Calculated properties

DFT (r2SCAN) run on monoclinic Ba2SrSTeSe in Pm, #6 finished: incompressibility = 39 GPa
PET-OMAD-S (machine-learned potential) run on monoclinic Ag2Al2S3Te in C2, #5 finished: incompressibility = 61 GPa
EAM (force field) run on triclinic Pt2Au2Cu3 in P-1, #2 finished: incompressibility = 159 GPa
SevenNet-l3i5 (machine-learned potential) run on tetragonal ZrNb4TaGe4 in P4/m, #83 finished: incompressibility = 156 GPa
DFT (PBEsol) run on monoclinic Sr2ZnNAs in P2_1/m, #11 finished: incompressibility = 56 GPa
MACE-MPA-0 (machine-learned potential) run on cubic Cr2CoGe in F-43m, #216 finished: incompressibility = 187 GPa
PET-OMat-S (machine-learned potential) run on Ca3Au2AgIn3 in P-62m finished: incompressibility = 48 GPa
rigid-ion Morse (force field) run on SrCa5O6 in C2/m finished: incompressibility = 110 GPa